crystal & symmetry & system & theory & remark & calculated band-gap energy [eV] & experimental value \\
\hline
OSZn$_{2}$ & #122 & start: r²SCAN & GW (G₀W₀@r²SCAN) & - & 2.84 & ZnO0.5S0.5 (alloy): band gap = 2.6 eV (films by pulsed laser deposition and ALD) \\
Pb3Se4 & R-3m & - & r²SCAN+rVV10 & - & 0.00 & - \\
Pb2CdTeO6 & P21/c & - & HSE06 & - & 3.29 & - \\
P$_{7}$S$_{32}$SbSn$_{8}$Tl$_{8}$ & #1 & - & an optimally tuned hybrid with spin-orbit coupling & - & 2.29 & - \\
Cu$_{2}$S$_{3}$Si & #36 & - & an optimally tuned hybrid with spin-orbit coupling & - & 2.58 & Cu2S3Si (phase not stated): band gap = 2.56 eV \\
mercury phosphide HgP & #166 & - & HSE06 & - & 0.31 & - \\
AsMgPSi & #9 & - & HSE06 & - & 1.86 & - \\
perovskite LaO$_{3}$Y & - & - & DD-r²SCANH with spin-orbit coupling & - & 7.32 & - \\
defect chalcopyrite Ga$_{2}$HgTe$_{4}$ & - & - & G0W0 with spin-orbit coupling & - & 1.43 & - \\
K2Cu2Te5 & Cmcm & - & r2SCAN & - & 0.00 & - \\
dysprosium magnesium tin oxide Dy$_{2}$MgSnO$_{6}$ & #14 & - & HSE06 & 4f levels left out & 5.87 & - \\
lutetium molybdenum oxide LuMoO$_{4}$ & #15 & - & HSE06 & - & 1.49 & - \\
BaCl$_{2}$F$_{2}$Pb & #99 & - & HSE06 & - & 5.08 & - \\
SrMg8Cd7O16 & P-1 & - & r²SCANh & - & 3.02 & - \\
Cs2AgScBr6 & Fm-3m & - & HSEsol & - & 4.10 & - \\
V-Ru compound VRu$_{15}$ & #187 & nonmagnetic calculation & r2SCAN & - & 0.00 & - \\
ZnGaSbTe & R3m & - & HSE06 & - & 1.31 & - \\
manganese niobium sulfide Mn$_{2}$NbS$_{6}$ & #148 & - & r²SCAN+rVV10 & - & 0.00 & - \\
LiMn$_{3}$O$_{13}$P$_{3}$ & #11 & - & r²SCAN+U & - & 0.20 & - \\
β-C$_{2}$O$_{4}$Zn & - & - & HSE06 & - & 5.14 & - \\
magnesium mercury telluride MgHgTe$_{2}$ & #122 & - & r2SCAN & - & 1.21 & - \\
calcium zirconium titanium oxide CaZrTi$_{2}$O$_{7}$ & #2 & - & HSE06 & - & 4.72 & - \\
S$_{2}$Sb$_{3}$ & #12 & - & HSE06 & - & 0.73 & - \\
barium hexafluorostannate & #148 & - & HSE06 & - & 7.84 & - \\